DFT results

We ran DFT-PBEsol on CdZnMn4O8 (space group F222) (+3% biaxial strain in the (001) plane, other dimensions held) and found that its largest spin moment on one atom is 3.110 μB, its energy relative to the unstrained cell is 18.61 meV/atom and its mean in-plane stress, positive in tension is 9.074 GPa.

When AlNi (space group R3̄m, No. 166) is calculated with DFT (LDA), the lowest optical phonon at the zone centre (negative if imaginary) is 206.6 cm⁻¹.

We ran HSE06@PBE on PtS₇SeSn₃ (space group R3m, No. 160) (+1% [0001] uniaxial strain) and found that its computed smallest direct gap is 1.518 eV.

We ran EAM (force field) on AgPd (space group P3m1, No. 156) (-1.2% equibiaxial strain in (112̄0)) and found that its volume is 15.7 Å³ per atom.

We ran DFT-HSE06 on Ag₃NbS₄ (space group P4̄3m, No. 215) and found that its computed smallest direct gap is 2.822 eV.

We ran DFT-HSE06 on O₅SnW (space group Pmc2₁, No. 26) and found that its computed smallest direct gap is 4.282 eV.

When AgAlSSe (space group R3m) is calculated with PET-OMAD-S+D3(BJ) (machine-learned potential) (remark: without LO-TO splitting), the highest zone-center phonon frequency is 529 cm⁻¹.

We ran DFT-r2SCAN on AlCdClS₂ (space group P2/m, No. 10) (pressurized to 3 GPa) and found that its hole mass (harmonic mean over directions) is 0.884 m_e.

We ran HSEsol on Sc2GaAlO6 (space group Cm) and found that its computed band gap is 4.51 eV.

When GaIn₂P₃ (space group Imm2, No. 44) is calculated with PBE+D3(BJ) (remark: doubtful: it includes the strain energy of another functional's geometry), the formation energy is -0.25 eV per atom.

When HfO₈SnTi₂ (space group Imm2, No. 44) is calculated with WC, the mean electron effective mass is 0.67 electron masses.

When BaSrHf2O6 (space group P4/mmm) (+0.75% biaxial strain in the (001) plane) is calculated with HSE06@PBE, the computed band gap is 5.41 eV.

When Ag₆Co₅Cu (space group P3m1, No. 156) is calculated with BLYP, the computed band gap is 0.00 eV.

We ran SCAN on In2GaAlO6 (space group P-6m2) (remark: doubtful) and found that its hole mass (harmonic mean over directions) is 1.905 m_e.

When O₂SnZn (space group P4mm, No. 99) is calculated with PBEsol+D3 (remark: doubtful: it includes the strain energy of another functional's geometry), the formation energy is -1.18 eV per atom.

We ran DFT-PBEsol on CaO₄S (space group F4̄3m, No. 216) and found that its formation energy is -2.19 eV per atom. When CaO4S (Cmcm) is measured, the formation enthalpy is -1432.7 kJ/mol (298 K).

We ran DFT (LDA) on Janus SSeSn (space group P3m1, No. 156) (+0.75% equibiaxial strain in (0001)) and found that its mean electron effective mass is 0.28 electron masses.

When ordered Ta₁.₆Nb₀.₄C (space group C2/m, No. 12) is calculated with DFT-PBEsol, the formation energy is -0.64 eV per atom.

We ran DFT-PBE on GdFeO3-type O₃RuSr ((100)-plane biaxial strain: +2.4%, cell clamped out of plane) (remark: doubtful) and found that its density of states within about 0.4 eV of the Fermi level is 0.879 states/eV per atom.

We ran DFT (LDA) on ordered CrP₀.₅Sb₀.₅ (space group P6̄m2, No. 187) (remark: not the ground state; doubtful: it includes the strain energy of another functional's geometry) and found that its formation energy is -0.02 eV per atom.

When Br₂F₂Sn (space group Cmmm, No. 65) (-2.4% equibiaxial strain in (010)) is calculated with rVV10 (remark: without LO-TO splitting), the highest zone-center phonon frequency is 489 cm⁻¹.

We ran DFT (LDA) on La2ScCr (space group Pmm2) (remark: doubtful) and found that its mean Fermi velocity is 1.854 10⁵ m/s.

We ran DFT-PBE on ordered Cu₂Sb₀.₅As₀.₅ (space group P4mm, No. 99) (+2.25% equibiaxial strain in (001)) and found that its density of states within about 0.2 eV of the Fermi level is 0.343 states/eV per atom and its energy relative to the unstrained cell is 4.971 meV/atom.

We ran PBEsol+D3(BJ) on Mg2Cd2S3Se (space group Cmmm) (-1% biaxial strain in the (010) plane) (remark: without LO-TO splitting) and found that its highest zone-center phonon frequency is 325 cm⁻¹.